| Formula | Method | Density of states within about 0.2 eV of the Fermi energy [states/eV per atom] | Mean magnitude of the group velocity on the Fermi surface [10⁵ m/s] |
|---|---|---|---|
| 3R-tantalum disulfide | LDA | 0.760 | 2.799 |